(1 1 0) tetragonal V₂O₅P surface, terminated by half a layer of V₂O₄ over OP, V₂O₄ and OP / r2SCAN meta-GGA / surface energy 1.7 J m-2
(101̄4) Gd₂CCl surface in R3̄m, terminated by Gd over CCl / r2SCAN meta-GGA / surface energy 0.9 J m-2
Pd4S in P-421c, (100) surface, ending in half a plane of S over Pd / r2SCAN meta-GGA / surface energy 1.2 J m-2
La5Ta2O12 in C2/m, (11-2) surface, ending in O over TaO4 / r2SCAN meta-GGA / surface energy 0.7 J m-2
HoZrSb in I4/mmm, (101) surface, ending in half a plane of Zr over Ho / r2SCAN+rVV10 / surface energy 1.7 J m-2
(0 0 1) Ni₄Sr₃Li₃N₄ surface in Immm, terminated by Sr over LiNi₂N₂ / r2SCAN meta-GGA / surface energy 0.7 J m-2
MgCrO₄ (magnesium chromate) in Cmcm, (1 1 0)-oriented surface, terminated by O over Cr and 2 O / r2SCAN meta-GGA / surface energy 0.9 J m-2
(0 1 0) VCa₃N₃ surface in Cmcm, terminated by 3 Ca over 3 N / r2SCAN meta-GGA / surface energy 0.8 J m-2
SmZn in Pm-3m, (110) surface, ending in SmZn over SmZn / r2SCAN meta-GGA / surface energy 1.0 J m-2
(1 0 0) Ag₂Ba₅ surface in C2/c, terminated by Ba over Ag / r2SCAN meta-GGA / surface energy 0.4 J m-2
ZrGeO₄ (zirconium germanate) in I4₁/amd, (1 0 0)-oriented surface, terminated by O over ZrGeO₂ / r2SCAN meta-GGA / surface energy 1.0 J m-2
(1 0 0) Zr₂CN surface in P4/mmm, terminated by half a layer of ZrC over ZrN / r2SCAN meta-GGA / surface energy 2.3 J m-2
(0 0 1) monoclinic BiBa₂SbO₆ surface, terminated by half a layer of Bi over O / r2SCAN meta-GGA / surface energy 0.8 J m-2
(2 1 0) RhNbGe surface in Pnma, terminated by Ge over Nb / r2SCAN meta-GGA / surface energy 2.0 J m-2
(1 1 0) Mg₂CaF₆ surface in C2/m, terminated by F over F and Mg / r2SCAN meta-GGA / surface energy 0.6 J m-2
Y2Ti2O5Te2 in I4/mmm, (001) surface, ending in Te over Y / r2SCAN+rVV10 / surface energy 0.2 J m-2
(1 1̄ 0) Ag₃SbF₁₂ surface in P1̄, terminated by F over F and F / r2SCAN meta-GGA / surface energy 0.2 J m-2
(0 1 0) C₁₄H₁₈O₁₂S₂Zn surface in P1̄, terminated by H (out of H₃O) over O, H, H₂O (out of H₃O) and H / r2SCAN+rVV10 / surface energy 0.2 J m-2
Sr3Cr2MoO9 in P-3m1, (10-11) surface, ending in half a plane of SrO over CrO2, SrO and MoO2 / r2SCAN+U / surface energy 1.5 J m-2
(011̄2) Cr₂SrK₂O₈ surface in R3̄m, terminated by O over K / r2SCAN meta-GGA / surface energy 0.4 J m-2
Sc3RuC4 in C2/m, (001) surface, ending in half a plane of Sc over Sc, 2 C and Ru / r2SCAN meta-GGA / surface energy 2.2 J m-2
BiPdTe in P213, (100) surface, ending in BiTe over 2 Pd / r2SCAN+rVV10 / surface energy 0.7 J m-2
(011̄2) Eu₃As₂S₈ surface in R3̄c, terminated by 2 S over Eu / r2SCAN+rVV10 / surface energy 0.4 J m-2
(0 1 0) CoY₃ surface in Pnma, terminated by Y over YCo / r2SCAN meta-GGA / surface energy 1.0 J m-2